DFT results

Crystal; Functional; Remark; Theoretical Tauc gap [eV]; Refractive index at 633 nm
a-Al₂₀.₈Hf₁₂.₄Mg₅.₄O₆₁.₄; r2SCAN with HSE06's shift; a learned potential made the glass; 5.756; 1.830